Computed values

When the gas-phase formation of Al(CH3S)F2 and HF from AlF3 and CH3SH by protonolysis is calculated with ωB97X-D3(BJ), the length of the newly formed Al–S bond in the first product is 2.14 Å, the Al–S Mayer bond order in the first product (new bond) is 1.30, the Hirshfeld charge q(Al) in the first product is 0.68 e, the r_H–F (new bond in product 2) is 0.93 Å and the Mayer bond order (MBO) of the newly formed H–F bond in the second product is 0.97.